Simulation summary

Compound & Symmetry & Case & Method & Remark & Result \\
\hline
rock salt magnesia & - & missing magnesium atom, charge -1, spin 1/2, about C4v symmetry, nucleus: Mg with 6 O at 2.01 to 2.22 Å, 2.22 Å from the atom with the most spin & r²SCAN on HSE06 geometries & HSE06, which gave the structure, may spread the hole too far & ²⁵Mg quadrupolar coupling constant CQ 3.83 MHz; local spin population from Voronoi analysis 0.006 electrons \\
low quartz (silicon dioxide) & - & magnesium–fluorine complex (Mg_Si–F_i), charge -2, spin 1/2, about C1 symmetry, nucleus: Mg with 4 O at 1.89 to 2.19 Å and 1 F at 2.09 Å, part of the defect, 2.19 Å from the atom with the most spin & PBEsol on HSE06 geometries & - & ²⁵Mg quadrupolar coupling constant CQ 11.9 MHz; local spin population from Voronoi analysis 0.002 electrons \\
4H-silicon carbide & - & magnesium–vacancy complex (Mg_Si–v_C), 4H polytype, charge +1, spin 1/2, on the hexagonal site of Si and the quasi-cubic site of C, about C1 symmetry, nucleus: Mg with 3 C at 2.08 to 2.21 Å, part of the defect, 2.21 Å from the atom with the most spin & DFT-HSE06 & - & ²⁵Mg quadrupolar coupling constant CQ -18.7 MHz; EFG asymmetry (Vxx − Vyy)/Vzz 0.41; local spin population from Voronoi analysis 0.055 electrons; s contribution to the site's PAW-sphere spin magnetisation -0.003 electrons; p-orbital spin population in the atom's PAW sphere 0.017 electrons; d-orbital spin population in the atom's PAW sphere 0.006 electrons \\
InGaZnO4 & P2/m & Mg on Zn's site next to a vacancy of Zn, Ga and Zn ordered in rows, charge -1, spin 1/2, about C1 symmetry, nucleus: Mg with 5 O at 1.98 to 2.09 Å, part of the defect, 4.02 Å from the atom with the most spin & r²SCAN on HSE06 geometries & this charge is never the stable one & ²⁵Mg quadrupolar coupling constant CQ -4.33 MHz; local spin population from Voronoi analysis 0.000 electrons \\
rutile stannic oxide & - & magnesium-for-tin substitution, charge +1, spin 3/2, about Cs symmetry, nucleus: Mg with 6 O at 1.96 to 2.22 Å, part of the defect, 2.18 Å from the atom with the most spin & DD-PBE0 on HSE06 geometries & a lower, rearranged state exists; the ground state is unsure & ²⁵Mg quadrupolar coupling constant CQ 8.10 MHz; local spin population from Voronoi analysis -0.011 electrons \\